[GFN1-xTB (tight binding)] In₄P₂AsSb [#25]: cell volume per atom = 29 Å³ per atom